DFT results

| Crystal | Symmetry | System | Theory | Remark | Quadrupole coupling eQVzz/h of ¹⁷O [MHz] | Net spin on the atom (in its Voronoi cell) [electrons] |
|---|---|---|---|---|---|---|
| monoclinic HfO$_{2}$ | P2$_{1}$/c | S–H defect pair (S$_\text{O}$–H$_\text{i}$), charge 0, spin 1/2, on the O site with 3 Hf at a mean 2.08 Å, about C1 symmetry, nucleus: O with 4 Hf at 2.14 to 2.28 Å, 4.58 Å from the atom with the most spin | r2SCAN on HSE06 geometries | this charge is never the stable one | -0.87 | 0.020 |